At the PBE level, neutral Hf on the Si site (site 2 of 2) in ZrSnHf2Si4O16 (#71) (24-atom cell, from the pure elements) (remark: doubtful) shows a defect formation enthalpy ΔHf of -2.44 eV. According to PBEsol, neutral Se on the Bi site in Bi2O2Se (#139) (25-atom cell, from the pure elements) has a defect formation enthalpy ΔHf of 2.97 eV.